First-principles data

SiO2, recoiling Si atom, α-quartz structure, bonded to 4 O, 180-atom cell at 0 K, kicked along [0.5 0.5 -1 -0.51], 36° from pointing at a bonded neighbour, on a line that passes 0.7 Å from the O atom 3.4 Å ahead, one trajectory after a recoil of 39.1 eV / r2SCAN molecular dynamics / PKA kinetic energy at t = 3.43 fs: 30.26 eV / PKA kinetic energy at t = 4.85 fs: 23.94 eV / PKA kinetic energy at t = 7.2 fs: 18.63 eV / PKA kinetic energy at t = 10.96 fs: 14.77 eV / PKA kinetic energy at t = 16.38 fs: 10.50 eV / PKA kinetic energy at t = 24.28 fs: 4.76 eV
gas-phase dissociative ionization e⁻ + Ru(allyl)Br(CO)3 → Ru(allyl)Br(CO)2⁺ + CO + 2 e⁻ / ωB97M-V//ωB97X-D3(BJ) (remark: not checked against measurements) / 0 K thermochemical threshold energy: 9.50 eV
isolated neutral Li–Cd atom pair, lowest electronic state found / scalar-relativistic r2SCAN / energy of the next electron configuration found above the lowest at 1 Å separation: 0.81 eV / energy of the next electron configuration found above the lowest at 1.1 Å separation: 0.69 eV / energy of the next electron configuration found above the lowest at 1.2 Å separation: 0.61 eV / energy of the next electron configuration found above the lowest at 1.3 Å separation: 0.53 eV / energy of the next electron configuration found above the lowest at 1.4 Å separation: 0.46 eV / energy of the next electron configuration found above the lowest at 1.5 Å separation: 0.37 eV
Sc in place of Hf at the 180° domain wall on (100) in polar orthorhombic (Pca21) HfO2, with the tetragonal pattern reversed and the polar layers in register, charge -1, defect at (0, 0, 0) of the non-polar parent's cell, one defect per 51 Å² of wall, wall moving with oxygen crossing the cation plane / LDA on r2SCAN+rVV10 geometries (remark: not checked against measurements; uncorrected for its images' field, which can attract the wall) / Ea for the wall step through the defect, easier direction: 0.065 eV / barrier to the wall stepping through the defect in the less favourable direction: 0.222 eV / overall migration barrier of the domain wall past the defect in the easier direction: 0.232 eV / overall barrier to wall passage through the defect, higher-barrier direction: 0.235 eV
the reaction RhCl(PF3)2(g) + 1/6 Al(CH3)3(g) → Rh(s) + 1/6 AlCl3(g) + 2 PF3(g) + 1/2 CH3Cl(g) / ωB97M-V with measured sublimation enthalpies (remark: this method missed its lab check) / reaction enthalpy at 298 K: -1.01 eV
gaseous Mn(CO)4⁺, quintet, cation of: tetracarbonylmanganese / ωB97X-D3(BJ) (remark: a ground state's spin is unsure) / Mn–C interatomic distance (central atom to ligand): 2.100 Å / narrowest C–Mn–C angle: 101 ° / θ_max(C–Mn–C): 127 °
gaseous NbO(OMe)3, name: trimethoxooxoniobium / ωB97M-V without VV10//ωB97X-D3(BJ) / permanent electric dipole moment: 0.56 D
gas-phase reaction Si(nBu)Cl3 → SiHCl3 + C4H8, C4H8: 1-butene / r2SCAN-D4//PBE0-D3(BJ) (remark: not checked against measurements) / ΔH_rxn at 298 K: 142.5 kJ mol⁻¹